Calculated properties

monoclinic AuInCl4 in C2/m, no. 12
functional: LDA (VWN)
remark: doubtful
directionally averaged hole effective mass (harmonic mean): 3.278 m_e

rhombohedral LiInO2 in R-3m, no. 166
functional: PBEsol
atomic volume: 11 Å3/atom

tetragonal MgSn5O6 in P4mm, no. 99, +1.6% (001) biaxial strain, out-of-plane dimension fixed
functional: MS2
directionally averaged hole effective mass (harmonic mean): 1.556 m_e

monoclinic PdNi3Si4 in Pm, no. 6, (100) in-plane biaxial strain of +0.75%
functional: PBE
density of states within about 0.2 eV of the Fermi energy: 0.290 states/eV per atom
energy relative to the unstrained structure: 1.199 meV/atom
direction-averaged in-plane stress σip (positive for tension): 2.008 GPa

trigonal ordered InSe0.75S0.25 in P3m1, no. 156
functional: PBE+D3
atomic volume: 30 Å3/atom

Sc5Al3N8 in R-3m
functional: PBEsol
atomic volume: 10 Å3/atom

BaSrCd4Sb4 in P2/m
functional: LDA
density of states within about 0.2 eV of the Fermi energy: 0.047 states/eV per atom

Zn2CdS3 in Cmc21
functional: PBEsol+D3(BJ)
remark: doubtful: it includes the strain energy of another functional's geometry
E_form: -0.8 eV/atom